Computed values

With HISS, we obtain for BaLaAu4 (P6/mmm) a calculated bandgap energy of 0.00 eV.
With HSEsol, we obtain for Ag3Zn4Al4 (P-1) a calculated bandgap energy of 0.00 eV.
With DFT (LDA), we obtain for a (11-20)-oriented MgB surface (R-3m) (9.4 Å thick film) a calculated bandgap energy of 0.00 eV.
With HSE12s, we obtain for HfCoNiIn (F-43m) a calculated bandgap energy of 0.00 eV.
Calculations on a (100)-oriented SrZnGa surface (Imm2) (4.6 Å thick film) with DFT-HSE06 yield a calculated bandgap energy of 0.00 eV.
Calculations on Ti3CuPt2 (P4/mmm) with DFT-r2SCAN yield a calculated bandgap energy of 0.00 eV.
With SCAN+rVV10, we obtain for Rb2H2Te (C2/c) a calculated bandgap energy of 3.43 eV.
Calculations on a (001)-oriented rock-salt chromium(III) nitride surface (Fm-3m) (6.1 Å thick film) with PBEsol+DMFT (remark: not the ground state) yield a calculated bandgap energy of 0.00 eV.